Simulation summary

With HISS+SOC, we obtain for the (101) surface of PtAl4Ge (P4/mmm) (10.3 Å film) a calculated band gap of 0.00 eV. Calculations on Mg4Zn2Cd2TeSSe6 (Cm) with PBEsol0 yield a calculated band gap of 2.61 eV. With SOGGA11, we obtain for HfMn2O3 (P-62c) a volume of 11.4 Å³/atom. Calculations on a slab cut parallel to the (110) plane of Y₃ScIn₄ (thickness: approx. 10 Å) with DFT-HSE06 yield a density of states within about 0.2 eV of the Fermi level of 0.560 states/eV per atom. Calculations on a neutral lithium antisite on the selenium site (LiSe) (3-fold site) in monoclinic Cs₂Li₂ThSe₄ (C2/m, monoclinic) (calculated in a cell of 27 atoms) with DFT-r2SCAN yield a mean outward shift of the defect site's first shell of neighbours of 0.097 Å and a largest shift of a host atom of 0.418 Å. Calculations on an isolated sheet of tetragonal Ca₂FeO₃Br (P4/nmm, tetragonal) (2L) with BEEF-vdW (remark: not the ground state) yield a density of states within about 0.2 eV of the Fermi level of 0.352 states/eV per atom, a spin polarisation near the Fermi level of -74.09 % and a largest spin moment on one atom of 3.517 μB. With DFT-HSE06, we obtain for Ca2Mg2CuSe5 (Imm2) (remark: doubtful: it includes the strain energy of another functional's geometry) an energy of mixing from Mg4CuSe5 and Ca4CuSe5 in the Immm structure of 30.34 meV/atom. Calculations on monoclinic Y₂Ta₂C₃ (C2/m, monoclinic) with DFT-PBEsol yield a lowest optical phonon at the zone centre (negative if imaginary) of 120.8 cm⁻¹. With MS1, we obtain for Pb substituting for Ga in Y4Cu2ZnGa (R-3m) (1 in 4) a density of states within about 0.4 eV of the Fermi level of 0.716 states/eV per atom. With PET-MAD-S 1.6 (machine-learned potential), we obtain for Ag2In (Pnma) a formation energy of -0.04 eV/atom. Calculations on the (112̄0) surface plane of rhombohedral KScSe₂ (R3m, rhombohedral) (film thickness 13.8 Å) with DFT-HSE06 yield a surface energy of 0.49 J/m2. With DFT-r2SCAN, we obtain for a neutral selenium-site vacancy (VSe) (site 3 of 3) in monoclinic Sc₆PtSe₅ (C2/m, monoclinic) (calculated in a cell of 36 atoms) a mean outward shift of the defect site's first shell of neighbours of -0.004 Å and a largest shift of a host atom of 0.036 Å.